Computed values

When a freestanding ZrO2 membrane with (100) faces and 8 cation layers, derived from the tetragonal P42/nmc polymorph (indexed on a 3.6 × 3.6 × 5.2 Å cell, at -1.5% biaxial strain, bare) is calculated with r²SCAN+rVV10 (remark: not checked against measurements; the film left that phase as it relaxed, and what it became depends on the search), the layer-resolved ECoN averaged over both slab faces, cation layer 1 from the surface is 5.7, the layer-resolved ECoN averaged over both slab faces, cation layer 2 from the surface is 6.7, the layer-resolved ECoN averaged over both slab faces, cation layer 3 from the surface is 6.4 and the layer-resolved ECoN averaged over both slab faces, cation layer 4 from the surface is 6.5.